Simulation summary

1. Zn3O2S (space group P61): r²SCAN+rVV10 formation enthalpy -1.36 eV atom⁻¹
2. BaLaO2 (space group P21/m): r2SCAN formation enthalpy -2.96 eV atom⁻¹
3. Zn2InAsN4 (space group Pmn21): AFQMC on the volume (with the RPA's size correction) bulk modulus K calculated with AFQMC 157 GPa, volume from auxiliary-field quantum Monte Carlo 12.38 Å³ per atom, auxiliary-field quantum Monte Carlo correction to the volume 0.3 %
4. Fe2GaVO6 (space group Pna21): r²SCAN+U bulk modulus B0 191 GPa
5. YZrO2N (space group Ibca): r2SCAN average volume per atom 14.0 Å³ per atom
6. LiBaSr2Sc2GaAs2O5 (space group Cmme): r2SCAN formation enthalpy -2.63 eV atom⁻¹
7. Be4Ga2Ge3SiN10 (space group C2): r²SCANh calculated energy gap 3.42 eV
8. InVO3 (space group Pm-3m), double counting: following, bands: pbesol, kelvin: 600: PBEsol+DMFT at 600 K, paramagnetic band gap of the paramagnetic state from DMFT 0.0 eV, m*/m_band (DMFT) 1.52, DMFT electronic specific heat coefficient per formula unit 11.5 mJ/(mol K²), maximum persistent local moment μ_loc (one Cartesian component, paramagnetic DMFT) 0.51 Bohr magnetons, maximum DMFT instantaneous local moment √⟨m_z²⟩ 1.62 Bohr magnetons
9. CHPNF5 (space group Pnma): GW (G0W0 from r²SCAN) calculated energy gap 12.86 eV
10. CoThCl6 (space group Pnna): r²SCAN+U+rVV10 formation enthalpy -1.89 eV atom⁻¹
11. Th2FeRuC2H2 (space group Pmmm): r2SCAN theoretical density 9.99 g/cc, decomposition energy ΔEd (compound minus competing phases) 50 meV per atom, cohesion energy 5.73 eV atom⁻¹, DOS at EF 0.20 per eV per atom
12. Cs2MnCl6 (space group Fm-3m): r²SCAN+U+rVV10 average volume per atom 28.6 Å³ per atom